First-principles data

compound; symmetry; system; functional; remark; result
low-density non-crystalline InGaZnO4 (mass density 5.53 g/cm³); -; "H atom (neighbours In at 1.80 Å (which has 4 O), In at 2.04 Å (3 O); nearest O at 2.82 and 2.86 Å) at an O vacancy holding one H (charge 0; as H on metal; the missing O was bonded to 4 In; nearest metals In at 2.2 Å, In at 2.3 Å, In at 2.6 Å, In at 2.7 Å and Ga at 3.6 Å)"; HSE06 on r2SCAN geometries; "not checked against measurements; a learned potential made the glass; this form is never the stable one in HSE06"; "¹H isotropic hyperfine coupling constant 19.3 MHz; ¹H A-tensor principal value (smallest by absolute value) 14.6 MHz; middle eigenvalue of the ¹H hyperfine matrix (ordered by magnitude) 15.9 MHz; principal value of A(¹H) with the largest magnitude 27.3 MHz"
hexagonal La2O3; P-3m1, #164; Al_La center, charge -1, Cs but nearly C3v symmetry, local vibrational mode: the 3rd highest of 4, mostly of atoms other than the defect's Al; PBEsol at r2SCAN's lattice; its lab check passed, but had no case like this; harmonic frequency ω 636 cm^-1
Mg-doped rock-salt BaO (2 Mg replacing Ba in 16 formula units); -; one quasirandom arrangement, vanishing stress tensor, sp. gr. Cm; r2SCAN+rVV10; not checked against measurements; "oxygen character of the valence-band-edge states 0.86; barium character of the valence-band-edge states 0.14; Ba-projected weight of the conduction band edge 0.82; O-projected weight of the conduction band edge 0.17"
HfO2; Pca2_1, #29; F_O–F_O, charge +1, spin 1/2, on the O site with 3 Hf at a mean 2.10 Å and the O site with 3 Hf at a mean 2.10 Å, about C1 symmetry, nucleus: Hf with 7 O at 2.05 to 2.23 Å, 3.34 Å from the atom with the most spin; DD-PBE0 on HSE06 geometries; "hardly checked against measurements for such a metal; this charge is never the stable one; the electron may be partly the host's own; the orbital term is left out, and may be large; the isotropic part lacks core polarization"; "¹⁷⁷Hf Fermi contact hyperfine interaction 35.8 MHz; ¹⁷⁷Hf anisotropic hyperfine parameter b (A∥ = a + 2b) -0.96 MHz"
pristine copper (100) substrate; -; "In atom (in CH3In; bonded to C, and to 4 Cu of the surface) of reacted InMe3 (split into CH3In (on Cu) and 2 × CH3 (on Cu)), adsorption density 0.99 nm⁻²"; r2SCAN on r2SCAN+rVV10 geometries; other products may be lower; "Bader effective charge of indium in the ground state 0.73 e; net Bader charge of the core-ionized indium atom, core-hole charge included 0.68 e; adsorbate Bader electron gain in the core-hole state (overstates charge transfer) 1.04"
gas-phase dissociative ionization e⁻ + CoCp(CO)(OH2) → CoCp(OH2) + CO⁺ + 2 e⁻; -; -; PBE0-D3(BJ)//ωB97X-D3(BJ); "not checked against measurements; a ground state's spin is unsure"; thermochemical threshold E_th(0 K) 15.54 eV
*AlHCl → *AlH + *Cl on NiAl(100) (Al-terminated); -; -; RPBE//rev-vdW-DF2; this method puts whole depositions too far uphill; energy of reaction with all species adsorbed separately -0.24 eV
aqueous reaction HF + H4F2N2Si2 (SMILES F[Si]1(F)N[SiH2]N1) → SiF3(NHSiH2NH2); -; 1 M undissociated species in pure water, implicit solvent only; LC-ωPBE-D3(BJ)/SMD//B3LYP-D4; "checked against only a few measurements; the continuum hydrates HF too weakly"; ΔG_rxn at 25 °C -117.3 kJ/mol
the reaction MoCl5* + Si* → MoCl4* + SiCl* on Mo(321) precovered with 5.4 Si per nm²; -; 1.11 nm² cell; harmonic transition-state theory on RPBE//rev-vdW-DF2; "an adsorbed state may be short-lived; it may split as it lands; a lower minimum lies just before the saddle; may be too fast, as any rise to the separated fragments isn't counted"; "log10 of the forward reaction rate per site in s⁻¹ at unit coverages and 200 °C 12.5; log10 of the forward reaction rate per site in s⁻¹ at unit coverages and 300 °C 12.4; log10 of the forward reaction rate per site in s⁻¹ at unit coverages and 400 °C 12.4"
clean adatom-covered Ge(111)-(2×2) surface; -; "reaction SiH3Cl(g) → SiH3* + Cl* (dissociative adsorption; SiH3 goes to the Ge rest atom and Cl to the Ge adatom) at an adatom and the nearest rest atom (bare Ge and bare Ge), 1.66 nm² surface cell"; r2SCAN+rVV10; -; "Si-Ge bond length of the newly formed bond in the product 2.38 angstrom; Cl-Ge bond length of the newly formed bond in the product 2.20 angstrom"
a-In–Ga–Zn–O with cation ratio In:Ga:Zn = 1:4:1; -; In atom (bonded to 6 O at 2.09 to 2.60 Å), quenched sample no. 4, free of defects; LAK on r2SCAN geometries; "such values missed their lab check, which had only other elements; a learned potential made the glass"; ¹¹⁵In C_Q 240 MHz
rock-salt MgO with 1 Sc in place of Mg and 1 N in place of O in a 16 f.u. cell; -; energetically most favorable arrangement found, stress-free cell (I4mm); r2SCAN+rVV10; not checked against measurements; "nitrogen character of the valence-band-edge states 0.55; oxygen character of the valence-band-edge states 0.32; scandium character of the valence-band-edge states 0.07; magnesium character of the valence-band-edge states 0.06; O-projected weight of the conduction band edge 0.48; Mg-projected weight of the conduction band edge 0.47"
amorphous GeS2; -; reaction Ge-S + H2 → Ge-H + H-S of one molecule with one Ge-S bond, at one 2.26 Å bond picked as typical, with the attacked Ge bonded to 4 S, and the leaving S to 2 Ge at an angle of 83° to the bond; r2SCAN on r2SCAN+rVV10 geometries; "barely checked against measurements; a learned potential made the glass; probably about 0.2 eV too low, to judge by coupled cluster on molecules"; "barrier height ΔE‡ relative to the infinitely separated molecule and glass 2.13 eV; barrier height from the molecule's lowest-energy configuration adjacent to the bond 2.09 eV"
O vacancy in the interface region of SiO2 on Si(001), model 3; -; 0.1 Å into the amorphous SiO2 from interface 1, total charge 0, reaction: Si-Si + NH3 → Si-NH2 + H-Si; HISS; "one path at one site in one model; the bonds that change differ from those named; may include a change elsewhere in the stack; not checked against measurements"; "forward reaction barrier 1.69 eV; reverse reaction barrier 2.16 eV; E_FS − E_IS -0.47 eV"
bixbyite In2O3; -; Hf_In–O_i, charge 0, spin 1/2, on the In site with 6 O at a mean 2.19 Å, about C1 symmetry, nucleus: In with 6 O at 2.12 to 2.27 Å, 2.58 Å from the atom with the most spin; hybrid DFT (HSE06); "this charge is never the stable one; the isotropic part lacks core polarization"; "smallest-magnitude principal component of the indium-115 hyperfine interaction -78.0 MHz; intermediate-magnitude principal value of the ¹¹⁵In hyperfine tensor -86.0 MHz; ¹¹⁵In hyperfine A-tensor eigenvalue with the largest absolute value -86.6 MHz"
zinc-blende GaAs; F-43m; B on Ga's site next to a vacancy of As, net spin 1 μB at charge 0 and 0 μB at charge -1, in a metastable form at charge 0; r2SCAN + one-dimensional multiphonon theory with HSE06 coupling; "the same atoms are lower as another defect; a lower electronic state was found; the pair isn't bound at some charges; one vibration describes it poorly; such values missed their lab check badly, and real capture can be far faster"; direct multiphonon electron capture cross-section at room temperature, charge state 0 2.1e-15 cm²
amorphous Ga-Zn oxide (Ga:Zn = 2:1); -; "O atom (bonded to 3 Ga; 3.95 Å from the defect) at interstitial H (charge -1; as H on metal; nearest metals Ga at 1.7 Å, Zn at 1.8 Å, Ga at 2.2 Å, Zn at 3.0 Å and Ga at 3.1 Å)"; DFT (r2SCAN); "such values missed their lab check; a learned potential made the glass; usually not the lowest form at this charge"; "NQCC C_Q for ¹⁷O 3.71 MHz; quadrupolar asymmetry parameter η_Q 0.29"
pristine p(2×2)-reconstructed Si(100) with buckled dimers; -; "W atom (in Cl3W; bonded to 3 Cl, and to 4 Si of the surface) of reacted WCl5 (split into Cl3W (on Si) and 2 × Cl (on Si)), adsorption density 0.85 nm⁻²"; r2SCAN on r2SCAN+rVV10 geometries; other products may be lower; "Bader effective charge of tungsten in the ground state 1.19 e; W local magnetic moment (spin part, ground state) 1.60 μB"
orthorhombic Sb2Se3; -; Au_Sb center, Wyckoff position 4c, coordinated by 6 Se at an average distance of 2.95 Å; hybrid DFT (HSE06); a charge may not be stable; ZPL (e⁻ capture at q = -1) 0.74 eV
aqueous cleavage of the Si-N bond of Si(SiH3)2(NH2)-NHSiH3 (a cluster model of silicon-rich nitride) by water; -; associative route in pure H₂O, 3 explicit waters in addition to the reactants; ωB97M-V/C-PCM//B3LYP-D4; "this method missed its lab check; ωB97M-V's Si-N barriers are far below those from measured etch rates"; "free energy of activation ΔG_act (25 °C, max. rise from reactants or any prior minimum) 84.6 kJ/mol; base-10 logarithm of the per-bond Eyring rate (s⁻¹) in neat water at 25 °C -2.0"
Ta5N6; P6_3/mcm, #193; Mo_Ta center, lowest-energy inequivalent site; PBEsol on r2SCAN geometries; not checked against measurements; dissolution energy of Mo with elemental bulk Mo and Ta as reference states 1.57 eV
amorphous Ga-Zn-O with Ga:Zn = 1:2; -; "Ga atom (neighbours O at 1.83, 1.89 and 1.93 Å; nearest metal Zn at 2.74 Å; 2.14 Å from the defect) with the most spin in its sphere at an O vacancy holding one H (charge 0; as H on metal; the missing O was bonded to 2 Ga and 1 Zn; nearest metals Zn at 1.7 Å, Ga at 2.1 Å, Ga at 2.1 Å, Ga at 3.4 Å and Zn at 3.4 Å)"; DFT (r2SCAN); "a learned potential made the glass; it may ionize in a larger cell; this form is never the stable one in HSE06"; "N_s↑ − N_s↓ in the atom's PAW sphere 0.161 electrons; p-orbital spin population in the atom's PAW sphere 0.114 electrons; l = 2 spin population in the atom's PAW augmentation sphere 0.001 electrons"
amorphous Ga-Zn-O with Ga:Zn = 5:1; -; O atom (bonded to 3 Ga at 1.81 to 2.00 Å), quenched sample no. 6, free of defects; r2SCAN with semicore states; "such values missed their lab check; a learned potential made the glass"; NQCC C_Q for ¹⁷O 5.06 MHz
pristine rhodium (111) substrate; -; "surface Rh atom (bonded to 9 Rh, and to C and Ni of the adsorbate; 0.1 Å above the adsorbate-free surface's top heavy atom) beside the adsorbed product of the step Ni(CO)4 → Ni(CO)3* + CO*, adsorption density 1.01 nm⁻²"; RPBE ΔSCF on r2SCAN+rVV10 geometries; "its lab check passed, but had no case like this; the product may have lower forms"; "binding energy of the Rh 3d5/2 photoemission line (zero at the Fermi level, calibrated using one measured line) 306.91 eV; Rh 3d5/2 relative binding energy (substrate line set to zero) -0.31 eV"